* PbHgCu2Se2Te2 [#42]: r2SCAN+rVV10 electronic DOS in a window of about ±0.2 eV centered on the Fermi energy 0.257 states/eV per atom
* ordered Nb0.5Ta0.5C [#166]: rev-vdW-DF2 electronic DOS in a window of about ±0.2 eV centered on the Fermi energy 0.338 states/eV per atom, Fermi velocity averaged over the Fermi surface 7.291 10⁵ m/s
* palmierite-type V2Ba3O8: PBEsol (remark: without LO-TO splitting) highest-frequency Γ mode without LO–TO splitting 861 cm-1
* BeTe [#136]: GFN1-xTB (tight binding) average volume per atom 23 Å³/atom
* CuAlO2 [I-42d]: vdW-DF2 electronic DOS in a window of about ±0.4 eV centered on the Fermi energy 0.760 states/eV per atom
* TaVC [#11]: SevenNet-0 (machine-learned potential) ΔHf -0.5 eV atom⁻¹
* Sn8CoMn3 [#89]: optB86b-vdW total magnetic moment per atom 0.2 μB/atom
* Zn2Ge2P2SbAs [#1], +2.4% isotropic strain within the (001) plane: r2SCAN (remark: without LO-TO splitting) highest-frequency Γ mode without LO–TO splitting 355 cm-1
* RhVMo2 [#123]: rVV10 electronic DOS in a window of about ±0.2 eV centered on the Fermi energy 1.133 states/eV per atom, Fermi velocity averaged over the Fermi surface 2.808 10⁵ m/s
* B5P3AsSb [#160]: r2SCAN density ρ 4.286 g/cm3, average nearest-neighbor distance 1.998 Å, unit-cell parameter a 3.349 Å, unit-cell parameter c 41.12 Å, mean distance between the boron site and the 4 closest atoms 2.054 Å
* Al3MoSc2 [#166]: r2SCAN ρλ along the c-axis 15.10 10⁻¹⁶ Ω m²
* Ta4N3 [I4/mmm]: r2SCAN electronic DOS in a window of about ±0.2 eV centered on the Fermi energy 0.273 states/eV per atom
* Na4K3RbS4 [#107]: MS0 average volume per atom 26 Å³/atom
* ZnAu2GeTe2Se2 [#1]: PBEsol (remark: doubtful) mean high-frequency relative permittivity 13.05, direction-averaged n(0) 3.613
* MoZrC [#157]: PBEsol ΔHf -0.5 eV atom⁻¹
* CaMgSn2O6 [R3]: LDA (VWN) (remark: doubtful: it includes the strain energy of another functional's geometry) ΔH_mix relative to CaSnO3 (R-3) and MgSnO3 (R-3) 11.79 meV/atom
* CdPbAgNaCl6 [#146]: PBEsol electron band mass 0.95 m_0
* Ca2MgSe3 [P-3m1]: SevenNet-0 (machine-learned potential) average volume per atom 24 Å³/atom
* Rh5Nb [#65], -2.4% isotropic strain within the (001) plane: r2SCAN (remark: without LO-TO splitting) highest-frequency Γ mode without LO–TO splitting 269 cm-1
* ZrCuGe [#139]: PBEsol (remark: without LO-TO splitting) highest-frequency Γ mode without LO–TO splitting 256 cm-1
* AlTe [#166], +0.75% isotropic strain within the (0001) plane: r2SCAN+D3(BJ) (remark: doubtful: two programs disagree under rev-vdW-DF2) unit-cell parameter c 25.82 Å, εzz (z normal to the (0001) plane) -0.434 %
* Ti2Mg2SrO7 [#44], under an applied pressure of 4 GPa: HSE06 calculated smallest direct gap 4.561 eV
* GaAlP2 [C2/m]: r2SCAN Al–neighbour distance averaged over the 4 closest atoms 2.415 Å
* Rb2BaSrSb2 [P-4m2]: r2SCAN total (electronic + ionic) dielectric constant 9